Crystal; Space group; Case; Functional; Remark; Result
PtCd intermetallic; P4/mmm, #123; single-crystalline, (001) top surface, in-plane current with I ⟂ [100], specularity parameter p = 0 at all surfaces; r2SCAN + a Boltzmann size-effect model; "not checked against measurements; its bulk resistivity comes from a calculation that missed its lab check"; "square-wire resistivity at 295 K and 5 nm linewidth 36.6 μΩ·cm; square-wire resistivity at 295 K and 10 nm linewidth 20.8 μΩ·cm; square-wire resistivity at 295 K and 20 nm linewidth 12.7 μΩ·cm"
bare anatase TiO₂(101) after fluorine-for-oxygen substitution (0.9 O nm⁻² replaced, F:O exchange ratio 2:1); -; cell area 1.16 nm²; r2SCAN+rVV10; -; "avg. Bader partial charge, added F on 2 Ti -0.71 e; d_F-Ti (avg.), added F bound to 2 Ti 1.990 Å"
gaseous MoF2Cl2⁻; -; quartet, anion of: dichlorodifluoromolybdenum; ωB97X-D3(BJ); -; "ZPE correction 0.153 eV; min. harmonic vib. freq. 71 cm-1; ω_max (harmonic) 635 cm-1"
aqueous cleavage of the Si-O bond of Si(OH)2-O in the ring Si(OH)2O(Si(OH)2O)3 (a cluster model of SiO2) by HF with H3O⁺; -; associative alternative to the most favorable pathway found, 1 M etchant as a preformed complex, 3 added explicit waters; LC-ωPBE-D3(BJ)/SMD//B3LYP-D4; this method missed its lab check; overall free-energy barrier ΔG‡ (25 °C, largest climb from the reactants or any earlier minimum) 49.7 kJ/mol
an isolated pair of neutral Mg and Si atoms; -; lowest electronic state found, relative to the separate atoms; scalar-relativistic CCSD(T); not checked against measurements; "interaction potential at an internuclear distance of 0.1 Å 12417.5 eV; interaction potential at an internuclear distance of 0.125 Å 8720.7 eV; interaction potential at an internuclear distance of 0.15 Å 6438.0 eV; interaction potential at an internuclear distance of 0.2 Å 3809.2 eV; interaction potential at an internuclear distance of 0.25 Å 2400.7 eV; interaction potential at an internuclear distance of 0.3 Å 1593.3 eV"
Mo growth on Mo(110) by thermal ALD with Mo(C5H5)(CO)2(NO) as the precursor and HI followed by H₂ as co-reactants; -; doses: 10 Pa for 2 s then 100 Pa for 10 s then 100 Pa for 10 s, with 5 s purges; a mean-field microkinetic model on r2SCAN+rVV10//rev-vdW-DF2 (worse than guessing on published processes); "this model missed its lab check; the model has no sink for the precursor's carbon, so any that stays limits growth; no growth of Mo, with solid MoC favoured; that may be false, as this functional puts deposition too far uphill; not yet steady"; net Mo growth per cycle at 400 °C 0.034 atoms/nm²
Cu; Fm-3m; P-P pair (P on Cu's site), 108-site supercell, 3.71 Å apart, on lattice sites 3.57 Å apart, sharing 4 host neighbours; r2SCAN; this method missed its lab check on indium's pairs in Cu and Ag; binding energy Eb (positive values indicate an attractive interaction) 0.026 eV
GaN (0001) growth surface, 2×2, with N adatoms and H surface coverage; -; "reaction B(C2H5)3(g) + H* → B(C2H5)2* + C2H6(g) (exchange with a surface group; the molecule's C atom bonds to the surface group's H atom, and the rest of the molecule stays on the surface) at a surface N adatom, surface supercell of 1.05 nm²"; HSE06-D3(BJ)//r2SCAN+rVV10; "not checked against measurements; a higher saddle may lie on the way"; "energy barrier measured from an intermediate 1.68 eV; transition-state energy relative to the separated reactants -0.90 eV; reverse activation barrier with an intermediate as starting state 1.80 eV"
a-Ga-Zn-O (cation ratio Ga:Zn = 1:5); -; "O atom (bonded to 4 Zn; 2.69 Å from the defect) at an O vacancy (charge +2; the missing O was bonded to 1 Ga and 3 Zn; nearest metals Zn at 2.3 Å, Zn at 2.4 Å, Ga at 2.7 Å, Zn at 2.7 Å and Zn at 3.2 Å)"; HSE06 on r2SCAN geometries; "such values missed their lab check; a learned potential made the glass"; ¹⁷O QCC (C_Q) -2.05 MHz
S substituting for Si at the coincidence interface of Pnma NiSi(010) with Ta-terminated WC-type TaN(0001); -; solute coverage 1 atom per 1.42 nm², 5:19 coincidence cell, 7.4° rotation, TaN strained 3.5% and -3%; r2SCAN; "this method missed its lab check; an idealized interface, with no sites tried inside the TaN; the fracture surfaces are metastable; the host has moments that may be an artifact; the conductor would break within itself first"; "change in ideal work of separation per segregant atom, Rice-Wang thermodynamic model, segregant on the TaN fracture surface (negative if embrittling) -2.59 eV; segregation-induced change in W_sep per unit area (solute staying on the TaN fracture surface) -0.29 J/m²"
atomic Ta adlayer on N-terminated ε-TaN(10-11); -; A = 1.12 nm²; rev-vdW-DF2; "not checked against measurements; at best metastable in rev-vdW-DF2"; "mean formation energy per adsorbate at 15.2 per nm², against Ta(s) 0.56 eV; mean formation energy per adsorbate at 16.1 per nm², against Ta(s) 0.78 eV"
polar Pca2₁ phase of HfO₂ with 12.5 cat.% Sc and F on 6.25% of anion sites; -; 0 GPa, one Hf₂₈Sc₄O₆₀F₄ quasirandom supercell, spatially uniform +P to −P switching, tetragonal pathway; HSE06 on r2SCAN+rVV10 geometries; the tetragonal structure is distorted; computed energy gap (at the transition state) 6.28 eV
the intermediate in the aqueous cleavage of the Si-C bond of Si(OH)3-CH2SiH3 (a cluster model of SiC or SiCO) by F⁻; -; "1 further explicit water, etchant at 1 mol/L, associative path; at this point: adduct"; B3LYP-D4/C-PCM; -; "Si–C distance to the leaving group 1.885 Å; length of the new Si-F bond 1.800 Å; angle between the newly formed bond and the leaving-group bond 90 °"
tetragonal rutile tin(IV) oxide; -; hydrogen-nitrogen pair (Hᵢ–N_O), lowest-energy configuration for each charge state; DD-r2SCAN; not checked against measurements; "relaxation volume in charge state 0 3.6 Å3; slope of the defect formation energy versus biaxial strain in the (001) plane (tensile positive) for charge state 0 -74 meV/%; lowest slope of formation energy vs. tensile strain among defect orientations, uniaxial stress along [100], charge 0 -42 meV/%; rate of change of the formation energy with uniaxial-stress tensile strain along [100], q = 0, highest value over orientations 12 meV/%"
SiF₂Br⁻ formation by electron attachment to gas-phase SiF₂ClBr with loss of a neutral chlorine atom; -; -; PBE0-D3(BJ)//ωB97X-D3(BJ); not checked against measurements; thermodynamic threshold (T = 0 K) 2.10 eV
gas-phase reaction Ti(nBu)(NMe2)3 → TiH(NMe2)3 + C4H8; -; C4H8: 1-butene; PBE0-D3(BJ); not checked against measurements; "reaction enthalpy at 298 K 124.5 kJ/mol; molar reaction entropy Δ_rS_m at 298 K and 1 bar 173 J/(mol K)"
the reaction SiHCH3* → SiCH3* + H* on Si-terminated tetragonal MoSi2(112); -; -; rev-vdW-DF2; this method missed its lab check; Ea from the adsorbed reactant 0.63 eV
the gas-phase reaction MgH2 → MgH + H; -; -; CCSD(T)//PBE0-D3(BJ); not checked against measurements; ΔH_diss(298 K) of the bond 296.5 kJ/mol
amorphous InGaZnO4 of low density (5.24 g/cm³); -; "O atom (of a hydroxyl; neighbours Zn at 2.12 Å (which has 4 O), In at 2.25 Å (5 O), In at 2.40 Å (6 O); H at 0.970 Å; 0.97 Å from the defect) at interstitial H (charge +1; as a hydroxyl; nearest metals In at 2.8 Å, Zn at 2.9 Å, In at 3.0 Å, Zn at 3.0 Å and In at 3.1 Å), 1 eV broadening, energy scale calibrated to ZnO's measured peak"; LAK with a full core hole on r2SCAN geometries; "not checked against measurements; a learned potential made the glass; includes a lasting rearrangement of the glass"; "X-ray absorption cross-section σ at O K-edge peak 1 of 3 1.08 Mb; maximum cross-section σ_max of O K-edge absorption peak 2 of 3 1.10 Mb; O K-edge XANES peak cross-section (peak 3 of 3) 0.50 Mb"
reactant-complex minimum on the gas-phase potential energy surface for HfCl₄ + SiH(NH₂)₃ → HfHCl₃ + SiCl(NH₂)₃; -; "singlet; second reactant: a molecular model of a hydride on nitride; surface modeled: silicon nitride"; r2SCAN-D4//ωB97X-D3(BJ); not checked against measurements; H(298 K) − ΣH(free reactants, 298 K) -139.5 kJ/mol
isolated In atom on free-standing monolayer 1H-MoS₂ containing a tilt grain boundary of misorientation angle 21.8° made of 5- and 7-membered rings with S-S homoelemental bonds; -; activated state for permeation through the membrane; r2SCAN+rVV10; the spin state depends on the k-mesh; "local magnetic moment on the In atom from Hirshfeld partitioning 0.04 Bohr magnetons; total spin moment M_tot 3 Bohr magnetons"
alpha-cristobalite SiO₂ (101) surface carrying 4.9 × 10¹⁴ single silanols/cm²; -; "band of the wag of NH2 bonded to Hf (mixed with the Hf-N stretch of NH2 bonded to Hf; one mode per cell) at the reacting site after the step O-HfCl3* + NH3 → O-HfCl2(NH2)* + HCl (earlier: HfCl4 binds at O-H and loses Cl as HCl), simulation cell of 1.6 nm²"; PBEsol; "not checked against measurements; the product may have lower forms; less sure, as it couples to atoms that were held"; IR intensity per cell from the dynamic dipole normal to the surface 17 km/mol
Si(100)-(2×1):H with one H per dimer atom; -; B2H6 adsorbed, supercell area of 1.18 nm²; r2SCAN+rVV10; -; "change in the cell's dipole moment on adsorption (positive if its positive end points outward) 0.00 e Å; ZPE correction to the adsorption energy 0.03 eV; entropy change upon adsorption within the harmonic approximation, T = 250 °C, p = 1 bar -114 J/(mol K)"
α-Al2O3; R-3c; interstitial O, charge -2, atom: Al with 7 O at 1.82 to 2.36 Å, 1.9 Å from the defect; r2SCAN; -; "Al Bader charge q (ground state) 2.51 e; Al Bader charge variation ΔQ with respect to the perfect lattice 0.00 e"
rutile modification of TiO₂; -; (110) film strained 25% of the way to the lattice of RhO2, space group Cmmm, the ideal rutile cell's axes a ≤ b; LDA; not checked against measurements; "cell length a 4.527 Å; unit-cell dimension b 4.527 Å; c lattice parameter 2.955 Å; V per formula unit 30.27 Å3; maximum absolute deviation of the lattice angles α, β, γ from 90° 0.2 °"
baddeleyite-type hafnium(IV) oxide; -; hafnium-site titanium (TiHf), charge -1, spin 1/2, about C1 symmetry, nucleus: O with 2 Hf at 2.00 to 2.09 Å and 1 Ti at 2.05 Å, 2.05 Å from the atom with the most spin; HSE06; -; "¹⁷O A-tensor eigenvalue of smallest magnitude 0.03 MHz; ¹⁷O principal hyperfine coupling constant (middle by magnitude) 6.18 MHz; ¹⁷O HFC principal value Aii (greatest in magnitude) 6.90 MHz; core contribution to the ¹⁷O Fermi contact term 0.32 MHz"
interstitial O at the Σ27 35.4° asymmetric GB (1 -4 1)/(-11 -4 5) in fcc Rh; -; stability rank 75 (of 146 sites, from the most stable down) by ML interatomic potential, 1.09 solute atoms per nm² of area; r2SCAN + Landauer transport; this method missed its lab check on pure metals' clean boundaries; "ΔRA relative to the clean boundary 0.030 fΩ m²; ASR (area-specific resistance) 0.475 fΩ m²; mean electron reflectance with the (1 -4 1) grain as the incident side 53.0 %; mean electron reflectance with the (-11 -4 5) grain as the incident side 52.6 %; ballistic Landauer conductance per unit area 1.111 ×10¹⁵ S/m²"
aqueous reaction of HF with [In(OH)₃-NH₂]⁻, a cluster representing InN in base, to break the In-N bond; -; 3 additional explicit water molecules, 1 M etchant, pathway in which the metal first binds the incoming group; r2SCAN-D4/SMD//B3LYP-D4; "this method missed its lab check; includes the metal's uptake of water; the metal may hold too few waters"; "Gibbs free energy of the reactant complex relative to the separated reactants at 25 °C -93.1 kJ/mol; Gibbs free energy of the first transition state (In-F bond formation) relative to the separated reactants at 25 °C -66.2 kJ/mol; Gibbs free energy change from the separated reactants to the bond-intact intermediate bearing a new non-water ligand on the metal center at 25 °C -109.1 kJ/mol; Gibbs free energy of TS2 (In–N bond cleavage) relative to the separated reactants at 25 °C -67.3 kJ/mol; relative free energy of the product complex (PC) at 25 °C, with the sum of the isolated reactants set to zero -78.6 kJ/mol"
Re; P63/mmc; In on Re's site at the I2 stacking fault on (0001); r2SCAN; -; "Bader charge of In at the site nearest the fault plane 0.42 e; dNN(In), site closest to fault plane 2.84 Å; Bader charge of In far from the fault 0.32 e; nearest-neighbor distance of In far from the fault 2.805 Å; V_rel (far from the fault) 4.1 Å3"
gaseous SiHMe(OEt); -; name: ethoxohydrido(methyl)silicon; ωB97M-V//ωB97X-D3(BJ); -; "ΔE_relax (cation, neutral geometry → cation geometry) -1.18 eV; negative-ion energy change on relaxing from the neutral's geometry -0.67 eV"
hydroxylated m-ZrO₂(-111) slab with 4.5 bridge-bonded OH per nm² of surface; -; "Cl atom (in Cl2HSi; bonded to Si) of reacted SiHCl3 (split into Cl2HSi (on O and Zr) and Cl (on Zr)), areal coverage of 0.75 per square nanometer"; r2SCAN+rVV10; other products may be lower; "bonded Cl–Si distance 2.15 Å; height above the topmost non-hydrogen atom of the adsorbate-free surface 3.1 Å"
isolated neutral V–Zr diatomic system; -; lowest electronic state found, unrestricted calculation; scalar-relativistic Hartree-Fock; unlike r2SCAN's; "net number of unpaired electrons at 0.25 Å 3; net number of unpaired electrons at 0.45 Å 3; net number of unpaired electrons at 1.3 Å 3; net number of unpaired electrons at 1.4 Å 3; net number of unpaired electrons at 1.5 Å 3; net number of unpaired electrons at 1.8 Å 1"